Calculated properties

r²SCAN run on amorphous InGaZnO₄ quenched at 3 K/ps, O atom (bonded to 2 Ga; to 2 Ga and 1 Zn without the defect; 1.49 Å from the defect) at interstitial H (charge +1; as a hydroxyl; nearest metals Ga at 2.5 Å, Ga at 2.6 Å, In at 2.6 Å, In at 2.7 Å and In at 2.7 Å) (remark: not checked against measurements; a learned potential made the glass; without the cell's charged background, about 0.2 eV higher per unit of positive charge; with the core hole its sign may differ) finished: initial-state chemical shift of the O 1s binding energy from its mean in the defect-free film = -0.19 eV, O 1s binding energy shift in the initial-state approximation, relative to the same atom without the defect = 0.01 eV